We ran PBE+D3(BJ) on MoSe4Zr in Cm, monoclinic and found that its density of states within about 0.2 eV of the Fermi level is 0.570 states/eV per atom.